Relaxed structures from a DFT study of an adlayer of N(CH3)2 on Al/Ru-terminated RuAl(110)

They can include metastable forms and reference structures, such as a clean host or a free molecule. Learned potentials proposed many of the starting structures, and made any amorphous part.

A slab (Al32C16H48N8Ru32), relaxed in rev-vdW-DF2 with the first 32 atoms held:
136
Lattice="10.3674 0 0 -3.4558 9.7744 0 0 0 25" pbc="T T F"
Ru 0.864 1.222 6
Al 3.456 1.222 6
Ru 6.048 1.222 6
Al 8.639 1.222 6
Al 0 3.665 6
Ru 2.592 3.665 6
Al 5.184 3.665 6
Ru 7.776 3.665 6
Ru -0.864 6.109 6
Al 1.728 6.109 6
Ru 4.32 6.109 6
Al 6.912 6.109 6
Al -1.728 8.553 6
Ru 0.864 8.553 6
Al 3.456 8.553 6
Ru 6.048 8.553 6
Al 0 0 8.116
Ru 2.592 0 8.116
Al 5.184 0 8.116
Ru 7.776 0 8.116
Ru -0.864 2.444 8.116
Al 1.728 2.444 8.116
Ru 4.32 2.444 8.116
Al 6.912 2.444 8.116
Al -1.728 4.887 8.116
Ru 0.864 4.887 8.116
Al 3.456 4.887 8.116
Ru 6.048 4.887 8.116
Ru -2.592 7.331 8.116
Al 0 7.331 8.116
Ru 2.592 7.331 8.116
Al 5.184 7.331 8.116
Al 1.834 6.118 10.126
Al 6.912 6.141 10.111
Al 3.5 1.235 10.157
Ru 6.071 1.226 10.217
Al 8.652 1.195 10.174
Al -0.032 3.617 10.153
Al 5.112 3.595 10.196
Ru 0.833 8.495 10.224
Al 3.475 8.531 10.207
Al -1.725 8.617 10.159
Ru 0.875 1.242 10.309
Ru 2.531 3.623 10.284
Ru 7.748 3.715 10.292
Ru 4.368 6.097 10.255
Ru 6.081 8.542 10.295
Ru -0.829 6.124 10.424
Ru 6.137 4.86 12.121
Ru 0.598 5.176 12.113
Ru 2.664 0.101 12.228
Ru 9.389 2.495 12.246
Al 3.407 4.761 12.221
Ru -2.313 7.175 12.163
Al 1.747 9.648 12.169
Ru 7.73 0.027 12.298
Ru 2.623 7.195 12.319
Al 10.354 0.029 12.423
Ru 4.343 2.303 12.41
Al 6.862 2.436 12.402
Al 5.302 7.397 12.457
Al 1.513 2.721 12.597
Al 8.557 4.831 13.065
Al 0.079 7.586 13.081
H 3.706 8.322 13.055
H 2.466 0.972 13.821
H 5.843 5.662 13.774
H -2.562 7.948 13.827
C 6.483 0.503 13.935
N 3.653 5.679 13.855
N 5.911 1.838 14.025
N 0.367 0.484 14.228
H -0.834 2.692 14.207
H 5.015 4.083 14.178
H 3.765 2.535 14.324
C 4.948 5.165 14.288
N 5.725 7.794 14.316
H 2.338 9.506 14.325
N 1.798 3.286 14.412
C 1.758 0.339 14.505
H 7.377 0.405 14.595
H 7.85 2.194 14.626
H 1.731 5.663 14.635
H 7.276 6.355 14.595
C 7.088 7.434 14.571
H -1.366 9.063 14.573
C 8.629 2.902 14.879
N 8.216 4.282 14.852
C 2.712 6.07 14.888
C 3.039 2.965 15.05
H 2.594 7.161 14.965
N 0.16 7.809 14.972
H 4.196 0.042 15.065
H 0.042 4.193 15.171
H 5.201 5.404 15.332
H 8.972 0.506 15.394
H -0.587 5.909 15.405
H 4.011 8.413 15.396
C 10.057 0.511 15.499
H 2.031 0.782 15.477
C 5.736 2.15 15.459
C 0.948 3.7 15.515
H 3.513 3.83 15.537
H 7.492 7.837 15.517
C 4.952 7.869 15.542
H 5.607 3.218 15.643
C 0.66 8.939 15.713
H 4.892 1.611 15.905
H 2.902 2.214 15.85
H 9.014 2.639 15.871
H 3.021 5.703 15.882
C -0.197 6.788 15.921
H 6.632 1.824 16.012
H 4.685 6.892 15.973
H 0.01 1.366 16.107
H 6.898 9.421 16.113
H 0.72 2.855 16.185
H 1.48 4.413 16.167
C 7.9 4.688 16.216
H 1.651 8.738 16.181
H 7.564 5.725 16.29
H 5.504 8.375 16.346
H -0.021 9.23 16.546
H 0.661 6.482 16.557
H -0.971 7.165 16.623
H 7.117 4.053 16.665
H -1.578 4.589 16.877
N 2.321 0.971 17.833
H 3.765 2.487 17.959
H -2.554 9.224 18.095
C 3.226 1.77 18.598
C 1.596 0.077 18.679
H 3.988 1.155 19.138
H -1.19 9.166 19.254
H 2.709 2.351 19.4
H 1 0.614 19.456

A slab (Al32C16H48N8Ru32), relaxed in rev-vdW-DF2 with the first 32 atoms held:
136
Lattice="10.3674 0 0 -3.4558 9.7744 0 0 0 25" pbc="T T F"
Ru 0.864 1.222 6
Al 3.456 1.222 6
Ru 6.048 1.222 6
Al 8.639 1.222 6
Al 0 3.665 6
Ru 2.592 3.665 6
Al 5.184 3.665 6
Ru 7.776 3.665 6
Ru -0.864 6.109 6
Al 1.728 6.109 6
Ru 4.32 6.109 6
Al 6.912 6.109 6
Al -1.728 8.553 6
Ru 0.864 8.553 6
Al 3.456 8.553 6
Ru 6.048 8.553 6
Al 0 0 8.116
Ru 2.592 0 8.116
Al 5.184 0 8.116
Ru 7.776 0 8.116
Ru -0.864 2.444 8.116
Al 1.728 2.444 8.116
Ru 4.32 2.444 8.116
Al 6.912 2.444 8.116
Al -1.728 4.887 8.116
Ru 0.864 4.887 8.116
Al 3.456 4.887 8.116
Ru 6.048 4.887 8.116
Ru -2.592 7.331 8.116
Al 0 7.331 8.116
Ru 2.592 7.331 8.116
Al 5.184 7.331 8.116
Ru 0.85 1.231 10.225
Al 3.435 1.231 10.235
Ru 6.034 1.231 10.225
Al 8.618 1.231 10.235
Al -0.021 3.675 10.235
Ru 2.578 3.675 10.224
Al 5.162 3.674 10.235
Ru 7.762 3.675 10.225
Ru -0.878 6.119 10.225
Al 1.707 6.118 10.235
Ru 4.306 6.118 10.225
Al 6.89 6.118 10.235
Al -1.749 8.562 10.235
Ru 0.85 8.562 10.225
Al 3.435 8.562 10.235
Ru 6.034 8.562 10.225
Al 5.146 0.048 12.233
Al 10.33 0.048 12.233
Al 1.69 2.492 12.233
Al 6.874 2.492 12.234
Al 3.418 4.936 12.233
Al 8.602 4.936 12.233
Al -0.038 7.379 12.234
Al 5.146 7.379 12.233
Ru -0.849 2.418 12.359
Ru 4.335 2.417 12.359
Ru 0.879 4.861 12.359
Ru 6.062 4.861 12.359
Ru -2.577 7.305 12.359
Ru 2.607 7.305 12.359
Ru -0.849 9.749 12.359
Ru 4.335 9.748 12.359
H 2.288 1.133 13.625
H 7.473 1.133 13.624
H -1.169 3.577 13.625
H 4.017 3.577 13.624
H 0.561 6.02 13.624
H 5.743 6.02 13.625
H -2.895 8.464 13.624
H 2.287 8.464 13.625
N 5.305 0.942 14.049
N 1.849 3.385 14.049
N -1.606 5.829 14.049
N 5.305 8.273 14.049
N 0.122 0.94 14.052
N 7.033 3.384 14.052
N 3.578 5.827 14.052
N 0.122 8.271 14.052
C 1.494 0.649 14.34
C 6.678 0.65 14.338
C 3.222 3.094 14.338
C 8.405 3.093 14.34
C -0.234 5.537 14.338
C 4.95 5.537 14.34
C 1.494 7.98 14.34
C 6.677 7.981 14.338
H 3.359 2.039 14.501
H 8.545 2.039 14.503
H -0.096 4.483 14.5
H 5.09 4.482 14.502
H 1.634 6.926 14.502
H 6.815 6.926 14.501
H -1.822 9.369 14.502
H 3.36 9.37 14.501
H 3.623 0.463 15.205
H 8.807 0.464 15.212
H 0.167 2.907 15.205
H 5.351 2.909 15.212
H 1.896 5.351 15.212
H 7.079 5.35 15.205
H -1.561 7.796 15.212
H 3.623 7.793 15.206
C 4.628 0.818 15.347
H 1.867 1.117 15.259
H 7.049 1.118 15.258
C 1.173 3.261 15.347
H 3.593 3.562 15.257
H 8.778 3.561 15.259
C 8.084 5.705 15.347
H 0.138 6.005 15.257
H 5.322 6.005 15.259
C 4.629 8.149 15.347
H 1.866 8.448 15.259
H 7.049 8.449 15.257
C 9.814 0.817 15.351
C 6.358 3.261 15.352
C 2.902 5.704 15.351
C -0.554 8.148 15.351
H -0.034 0.096 16.002
H 5.148 0.098 15.999
H -0.598 1.725 15.972
H 4.58 1.726 15.968
H 1.692 2.542 15.999
H 6.877 2.539 16.003
H 1.124 4.169 15.968
H 6.313 4.169 15.972
H -1.763 4.986 15.999
H 3.422 4.983 16.002
H -2.331 6.613 15.968
H 2.858 6.612 15.971
H -0.035 7.426 16.002
H 5.149 7.429 15.999
H -0.598 9.056 15.972
H 4.58 9.057 15.968
